* K2AgCoH6 in P-3m1, (11-20) surface, 11.2 Å film: optB88-vdW (remark: doubtful: it includes the strain energy of another functional's geometry) surface energy γ 0.47 J/m2